DFT results

When monoclinic Br6CsLi4Rb (space group C2/m) is calculated with DFT-PBEsol, the hole mass (harmonic mean over directions) is 0.900 m_e, the shear modulus (Hill average) is 9.86 GPa, the Young's modulus (Hill average) is 25.43 GPa, the Poisson's ratio (Hill average) is 0.289 and the longitudinal speed of sound in a polycrystal is 3.017 km/s.
When cubic F6In2MgMn (space group Fm-3m) is calculated with DFT-r2SCAN (remark: doubtful), the hole mass (harmonic mean over directions) is 7.386 m_e.
When orthorhombic Al2BaS4 (space group Cccm) is calculated with DFT-r2SCAN, the hole mass (harmonic mean over directions) is 0.891 m_e.
When tetragonal ordered BeCd0.5Zn0.5Te2 (space group I-4) is calculated with r2SCAN+D4, the hole mass (harmonic mean over directions) is 0.285 m_e.
When InGaAlAs3 (space group P63mc) is calculated with DFT-r2SCAN, the hole mass (harmonic mean over directions) is 0.164 m_e.
When trigonal O6PbSeSr (space group P312) is calculated with optB86b-vdW, the hole mass (harmonic mean over directions) is 4.375 m_e.
When BaSr2TiSn2O9 (space group P3m1) is calculated with DFT-r2SCAN (remark: doubtful), the hole mass (harmonic mean over directions) is 1.109 m_e.
When LaPbSOCl (space group Pm) is calculated with DFT-r2SCAN, the hole mass (harmonic mean over directions) is 2.256 m_e and the highest zone-centre vibration of the computed cell is 429.6 cm⁻¹.
We ran DFT-r2SCAN on tetragonal OPb2Se (space group I-42d) and found that its hole mass (harmonic mean over directions) is 0.594 m_e.
We ran HISS on triclinic ordered AgIn0.5Ga0.5S0.5Se1.5 (space group P1) and found that its hole mass (harmonic mean over directions) is 0.395 m_e, its shear modulus (Hill average) is 18.88 GPa, its Young's modulus (Hill average) is 50.99 GPa, its highest zone-centre vibration of the computed cell is 344.8 cm⁻¹, its energy of mixing from Ag2In2SSe3 and Ag2Ga2SSe3 in the C2 structure is 0.625 meV/atom and its Poisson's ratio (Hill average) is 0.350.
We ran DFT (LDA) on Mg2Si2P3As (space group C2) and found that its hole mass (harmonic mean over directions) is 0.312 m_e.
When monoclinic AsBa4Br2Rh (space group P2/m) is calculated with EV93 (remark: doubtful), the hole mass (harmonic mean over directions) is 1.390 m_e.